Calculated properties

DFT (LDA) gives Pb₃SrO₄ (space group Cmmm) a V/N of 16.7 Å3/atom.
hybrid DFT (HSE06) gives a Ni atom occupying a Zn lattice site (Ni_Zn) (site 1 of 3) in Sr₂Ag₃Zn₄Sn (space group C222) (1 in 12) a DOS within ~0.4 eV of EF of 0.369 states/eV per atom.
DFT (PBEsol) predicts that a H atom occupying an O lattice site (H_O) (4-fold site) in o-hafnium dioxide (space group Pca2₁) (6.25% H) has a net spin magnetization integrated over the cell of 1 Bohr magnetons and a maximum site-projected spin moment of 0.088 Bohr magnetons.
DFT (r2SCAN) gives a Ge atom occupying a Cr lattice site (Ge_Cr) in cubic Laves phase NbCr₂ (1 in 16) a ΔE_sub of -1.46 eV.
DFT (r2SCAN) gives TiCr₃CuTe₈ (space group R3m) a density ρ of 6.211 g/cm3, a mean distance to the closest neighbouring atom of 2.640 Å, a lattice constant a of 7.953 Å, a cell length c of 18.86 Å, a Ti–neighbour distance averaged over the 6 closest atoms of 2.776 Å and a Cr–neighbour distance averaged over the 6 closest atoms of 2.738 Å.
DFT (r2SCAN) predicts that a (010) film of Ag3MnF7 (about 11 Å thick (on the ordered crystal's own axes)) has a theoretical E_gap of 1.30 eV.
hybrid DFT (HSE06) gives a film, in (001) orientation, of Ni₂Al₅ (about 10 Å thick, with Ga for the outermost Al) a work function φ of 4.58 eV.
DFT (PBEsol) predicts that the (100) BaAu₂Ga₂ surface (space group I4/mmm) (6.8 Å film) has a work function φ of 3.38 eV.
hybrid DFT (HSE06) gives a film, in (0001) orientation, of Co (cobalt metal) (about 15 Å thick, with Ni for the outermost Co) a theoretical E_gap of 0.00 eV.
DFT (r2SCAN) gives the (001) surface of ScAsSe (space group Pnma) (4.5 Å film) a theoretical minimum direct band gap of 0.868 eV.
BEEF-vdW predicts that the (112̄0) Ba₂PtSi surface (space group R3m) (6.5 Å film) has a DOS within ~0.2 eV of EF of 1.121 states/eV per atom.
DFT (PBEsol) gives B₄As₃P (space group P4̄3m) a theoretical E_gap of 1.06 eV.
DFT (LDA) predicts that RbIrPoO₆ (space group P312) (remark: doubtful: the moment doesn't fit the electron count, so bands are partly filled on this k-mesh) has a maximum site-projected spin moment of 0.526 Bohr magnetons.
hybrid DFT (HSE06) predicts that the (100) Ta₂Ru₅As surface (space group Pbam) (8.1 Å film) has a theoretical E_gap of 0.00 eV.
hybrid DFT (HSE06) predicts that La3Au3As2PH3 (space group R3) has a theoretical E_gap of 0.72 eV.
r²SCAN+D3(BJ)-ATM predicts that Br substituting for Te (site 1 of 3) in a sheet of Pt4S2Se3Te3 (1 in 6) (remark: doubtful) has a work function φ of 4.20 eV.